First-principles data

We ran LAK on r2SCAN geometries on a Zn atom (neighbours O at 1.91, 1.96 and 2.00 Å; H at 1.64 Å; nearest metal Zn at 2.56 Å; 1.64 Å from the defect) at interstitial H (charge -1; as H on metal; nearest metals Zn at 1.6 Å, Zn at 1.8 Å, Ga at 2.8 Å, Ga at 3.0 Å and In at 3.1 Å) in a-InGaZnO4 (cooling rate 3 K/ps) (remark: such values missed their lab check; a learned potential made the glass; usually not the lowest form at this charge) and found that its quadrupole coupling C_Q of ⁶⁷Zn is -14.1 MHz and its field-gradient asymmetry η is 0.75.